{"compound": "amorphous mixed oxide of indium, gallium and zinc in the atomic proportions 3:1:2", "system": "O atom (bonded to 3 In and 1 Zn at 1.99 to 2.24 Å), no defects, quench #3", "method": "r2SCAN with semicore states", "remark": "such values missed their lab check; a learned potential made the glass", "quadrupole coupling C_Q of ¹⁷O [MHz]": 2.52}
{"compound": "*SiCl3I → *SiCl2I + *Cl on CoSi2(111) (Si-terminated)", "method": "rev-vdW-DF2", "Cl-Si distance in the transition state (breaking bond) [Å]": 2.62, "magnitude of the transition state's imaginary frequency (rigid slab) [cm-1]": 112, "net Bader charge on the adsorbate in the transition state [e]": -0.60, "zero-point correction to the forward barrier [eV]": -0.05}
{"compound": "OH/4H-SiC(0001) (1 OH on every top-layer Si)", "system": "C atom (in C8H25HfN4; bonded to 3 H and N; one of 8 alike) of reacted Hf(NMe2)4 (turned into C8H25HfN4 (with H from the slab, on O)), adsorbate coverage of 1.02 per nm²", "method": "r2SCAN ΔSCF on r2SCAN+rVV10 geometries", "remark": "its lab check passed, but had no case like this; an idealized termination; other products may be lower", "core-level C 1s binding energy (from the vacuum level of the adsorbate-free surface, calibrated to one measured line) [eV]": 290.49, "core-level C 1s binding-energy shift (relative to the substrate's own line) [eV]": 2.84, "initial-state part of the C 1s shift (relative to the substrate's own line) [eV]": 1.11, "final-state (screening) part of the C 1s shift (relative to the substrate's own line) [eV]": 1.73}
{"compound": "Si", "space_group": "Fd-3m", "system": "interstitial Ta at the Frank partial of interstitial type, Burgers vector 1/3⟨111⟩, line along ⟨110⟩, fault plane (111), core structure: 5/7 ring, with every atom fourfold, one defect per 15.4 Å of line", "method": "r2SCAN", "distance from Ta to its nearest atom (at the core, charge 0) [Å]": 2.49, "Löwdin charge of Ta (at the core, charge 0) [e]": 0.36, "Hirshfeld moment of Ta (at the core, charge 0) [μB]": 0.50, "distance of its best site from the core's centre (charge 0) [Å]": 1.9, "excess Voronoi volume of its best site in the clean core (charge 0) [%]": 1.2}
{"compound": "the gas-phase reaction Al(CH3CH(CH2)CH3)2(CH3O) → Al(CH3CH(CH2)CH3)(CH3CHCH2)(CH3O) + CH3", "method": "r2SCAN+rVV10//PBE0-D3(BJ)", "remark": "not checked against measurements", "reaction enthalpy at 298 K [kJ/mol]": 292.3}
{"compound": "gaseous ZrCl2(NH2)2", "system": "name: diamidodichlorozirconium", "method": "B2GP-PLYP-D3(BJ)//ωB97X-D3(BJ)", "remark": "not checked against measurements", "vertical ionization energy [eV]": 9.86, "adiabatic ionization energy [eV]": 9.12, "adiabatic electron affinity [eV]": 0.41, "anion vertical detachment energy [eV]": 0.99}
{"compound": "the reaction cyclo[C(CC)CCCCHCH]* → CCHCHC(CC)CC* on Ru(10-11)", "method": "harmonic transition-state theory on optB88-vdW//rev-vdW-DF2", "remark": "the same calculation in rev-vdW-DF2 missed its lab check on barriers", "log10 of the forward rate constant in s⁻¹ (200 °C)": 4.9, "log10 of the forward rate constant in s⁻¹ (300 °C)": 6.3, "log10 of the forward rate constant in s⁻¹ (400 °C)": 7.4, "log10 of the backward rate constant in s⁻¹ (300 °C)": -0.3}
{"compound": "F on O's site in amorphous In-Zn oxide (In:Zn = 1:5)", "system": "at an O site originally bonded to Zn at 1.98 Å, Zn at 2.01 Å, In at 2.16 Å, In at 2.23 Å", "method": "r2SCAN", "remark": "a learned potential made the glass; not checked against measurements; one site in one model; in a larger cell the conduction band may take its electrons", "transition level below conduction band (+1/-1) [eV]": -1.06}
{"compound": "gas-phase ion-pair formation e⁻ + Al(nPr)Cl2 → Al(nPr)Cl⁺ + Cl⁻ + e⁻", "method": "B2GP-PLYP-D3(BJ)//ωB97X-D3(BJ)", "remark": "not checked against measurements", "thermochemical threshold energy at 0 K [eV]": 8.10}
{"compound": "Si (Fd-3m) with Ga on 3.12% of the Si sites (1.5×10²¹ cm⁻³)", "system": "periodic array of neutral dopants, at the undoped r2SCAN lattice, no spin-orbit coupling", "method": "r2SCAN", "remark": "not checked against measurements", "band velocity relative to the undoped band's (corrected for the array's band folding, at the Fermi surface)": 1.01, "spectral weight kept by the unfolded band (at the Fermi surface) [%]": 80, "share of the band on Ga (at the Fermi surface) [%]": 11, "share of the band on the replaced atom before doping (at the Fermi surface) [%]": 3.1}
{"compound": "a-Ga2O3", "system": "O atom (bonded to 3 Ga; 3.10 Å from the defect) at an O vacancy (charge +2; the missing O was bonded to 3 Ga; nearest metals Ga at 2.1 Å, Ga at 2.1 Å, Ga at 2.3 Å, Ga at 2.7 Å and Ga at 3.1 Å)", "method": "r2SCAN", "remark": "such values missed their lab check; a learned potential made the glass", "quadrupole coupling C_Q of ¹⁷O [MHz]": 3.92, "field-gradient asymmetry η": 0.55}
{"compound": "W(110) (clean surface)", "system": "(cyclopentadienyl)tris(dimethylamido)hafnium adsorbed on a full inhibitor layer of ethanethiol (bound by EtSH → C2H5S* + ½ H2; 6.1 per nm²), cell footprint 1.48 nm²", "method": "rev-vdW-DF2//r2SCAN+rVV10", "remark": "not checked against measurements", "molecular adsorption energy (negative if bound) [eV]": -0.32}
{"compound": "amorphous In-Ga oxide (In:Ga = 1:5)", "system": "In atom (bonded to 5 O; to 6 O without the defect; 2.52 Å from the defect) at interstitial H (charge -1; as a hydroxyl; nearest metals Ga at 2.4 Å, Ga at 2.4 Å, In at 2.5 Å, In at 2.6 Å and Ga at 3.0 Å)", "method": "r2SCAN", "remark": "such values missed their lab check, which had only other elements; a learned potential made the glass; metals trap two of the electrons, and in HSE06 such forms are almost never as stable as charge +1", "quadrupole coupling C_Q of ¹¹⁵In [MHz]": -263, "field-gradient asymmetry η": 0.53}
{"compound": "alpha-quartz silica", "space_group": "P3_221, #154", "system": "N_O-P_Si complex, charge 0, C1 symmetry, atom: the defect's N, with 1 P and 1 Si as neighbours", "method": "r2SCAN", "on-site force constant (stiffest axis, with all other atoms held) [eV/Å²]": 82.0, "on-site force constant (middle axis, with all other atoms held) [eV/Å²]": 13.4, "on-site force constant (softest axis, with all other atoms held) [eV/Å²]": 5.97}
{"compound": "a-HfO2 with 6.7 F/nm²", "system": "full inhibitor layer of butanethiol (bound by BuSH + F* → C4H9S* + HF), surface cell area 1.19 nm², 4.2 molecules nm⁻²", "method": "r2SCAN+rVV10", "remark": "one patch of a glass that a learned potential made; sensitive to the site; the full layer is unfavourable at 200 °C and 100 Pa; the slab has a lower form; this layer may not form", "diameter of the widest opening once the most weakly held molecule is removed [Å]": 3.6, "fraction of the surface covered by the molecules' van der Waals spheres": 0.96, "diameter of the widest opening [Å]": 1.1, "mean height of the molecules' top atoms above the surface [Å]": 4.4}
{"compound": "B(ads) on Mo(110) predosed with Cl to 8.9 atoms per nm²", "system": "1.12 nm² of surface per periodic cell", "method": "RPBE//rev-vdW-DF2", "remark": "the same calculation in rev-vdW-DF2 missed its lab check on clean surfaces; the surface itself rearranges; the layer rearranges into a higher form than its reference, and a lower one may exist; an adsorbed atom has sunk below the surface", "formation energy (against BH3(g) and H2(g)) [eV]": -0.46, "change in adsorption energy from the clean surface (positive if weaker) [eV]": 0.31}
{"compound": "*SiIOCH3 → *CH3O + *SiI on the Si-terminated (10-12) facet of TaSi2", "method": "harmonic transition-state theory on RPBE//rev-vdW-DF2", "remark": "a pose with a barely broken bond is lower", "log10 of the forward rate constant in s⁻¹ (200 °C)": 13.0, "log10 of the forward rate constant in s⁻¹ (300 °C)": 13.1, "log10 of the forward rate constant in s⁻¹ (400 °C)": 13.0}
{"compound": "GaN(10-10) passivated with NH2 on Ga and H on N, one on each top-layer atom", "system": "reaction N-GaMe2* + H → N-GaMe* + CH4 (ligand's removal by a hydrogen atom; following N-H* + GaMe3 → N-GaMe2* + CH4; the grafted Ga is bonded to one N and one NH2 of the surface), cell cross-section 0.99 nm² parallel to the surface", "method": "RPBE//r2SCAN+rVV10", "remark": "not checked against measurements; that state lies past the path's highest saddle", "adsorption energy before reaction (negative if bound) [eV]": 0.07}
{"compound": "monoclinic HfO2(010) between Pt(111) electrodes", "system": "Hf atom (bonded to 5 O at 2.06 to 2.25 Å and 2 Pt at 2.72 to 3.27 Å; 2.5 Å into the monoclinic HfO2(010) from the electrode's outer plane) in a stack", "method": "r2SCAN ΔSCF", "remark": "atoms' shifts narrowly missed their lab check; one small model of the interface; the oxide's binding energies are probably too high", "difference of the Hf 4f binding energy from that of gaseous HfF4 (the solid's counted from the Fermi level, and the gas's from the vacuum level) [eV]": -9.07}
{"compound": "a-InGaZnO4 model prepared by cooling at 3 K/ps", "system": "Zn atom (bonded to 5 O at 1.95 to 2.18 Å), no defects, quench #8", "method": "HSE06 on r2SCAN geometries", "remark": "such values missed their lab check; a learned potential made the glass", "quadrupole coupling C_Q of ⁶⁷Zn [MHz]": 19.2}
{"compound": "Hf-doped SrTiO3 perovskite (1 Hf replacing Ti per 4 f.u.)", "system": "strained (110) film lattice-matched in plane to SrRuO3, P1 space group, indexed on the pseudocubic cell with a ≤ b", "method": "PBEsol on r2SCAN+rVV10 geometries", "remark": "this method missed its lab check; for one orientation of the dopants", "optical permittivity along a": 5.61, "optical permittivity along b": 5.64, "optical permittivity along c": 5.64}
{"compound": "gas-phase reaction AsH2(NEtMe) → AsH2 + NEtMe", "method": "a collision-limit estimate on r2SCAN-D4//PBE0-D3(BJ)", "remark": "not checked against measurements", "log10 of an upper bound on the high-pressure rate constant in s⁻¹ (200 °C)": -2.6, "log10 of an upper bound on the high-pressure rate constant in s⁻¹ (300 °C)": 1.1, "log10 of an upper bound on the high-pressure rate constant in s⁻¹ (400 °C)": 3.7}
{"compound": "NbSi2", "space_group": "P6222", "system": "0.2 at.% excess Nb", "method": "r2SCAN + dilute-defect thermodynamics", "remark": "this method missed its lab check on diffusion in compounds", "effective activation energy at 300 °C of diffusion by the Si vacancy, formation plus migration (along c) [eV]": 2.16, "effective activation energy at 300 °C of diffusion by the Nb antisite-vacancy pair, formation plus migration (along c) [eV]": 1.66, "effective activation energy at 300 °C of diffusion by the Nb interstitial, formation plus migration (along c) [eV]": 4.71, "effective activation energy at 300 °C of diffusion by the Si interstitial, formation plus migration (along c) [eV]": 4.84}
{"compound": "gas-phase reaction ZnCl(OiPr) → ZnCl + OiPr", "method": "ωB97M(2)//PBE0-D3(BJ)", "remark": "not checked against measurements", "bond dissociation enthalpy at 298 K [kJ/mol]": 360.0}